Within M06-SX, ordered SnSe0.75S0.25 (Cm, No. 8) (remark: doubtful: it includes the strain energy of another functional's geometry) is found to have an excess enthalpy over a mechanical mixture of Cmcm SnSe and Cmcm SnS of -0.857 meV atom⁻¹.